Simulation summary

[HSE06] complex of one oxygen vacancy and 2 hydrogen atoms near the m-HfO2(001)/a-SiO2 interface, 0.2 Å from interface 1 in m-HfO2 (remark: one site in one model; a metastable level; a nearby site is lower; a lower state of another sort isn't counted; includes a wider rearrangement of the stack; this method missed its lab check): transition level above valence band of monoclinic HfO2 (+2/+1) = 4.55 eV